First-principles data

## α-cristobalite SiO2(101) with 4.9 single silanols per nm², reaction O-Sb(OEt)2* + Sb(SiMe3)3 → O-Sb(OEt)(Sb(SiMe3)2)* + SiMe3(OEt) (ligand swap with a co-reactant; following O-H* + Sb(OEt)3 → O-Sb(OEt)2* + EtOH; the grafted Sb is bonded to one O of the surface), 1.63 nm² cell
HSE06-D3(BJ)//r2SCAN+rVV10 results
remark: not checked against measurements; includes a rearrangement after desorption
product desorption energy: -0.22 eV